First-principles data

Within r2SCAN, vacancy-mediated chlorine diffusion on the oxygen sublattice in tetragonal HfSiO₄ (space group I4₁/amd) (path: the lowest for long-range travel, charge +3) (remark: a rival form or path lies close; not checked against measurements) is found to have a lowest principal value of the saddle's elastic dipole less the ground state's orientation average (positive if it expands the crystal) of -11.3 eV, a middle principal value of the saddle's elastic dipole less the ground state's orientation average (positive if it expands the crystal) of 7.8 eV and a highest principal value of the saddle's elastic dipole less the ground state's orientation average (positive if it expands the crystal) of 17.7 eV.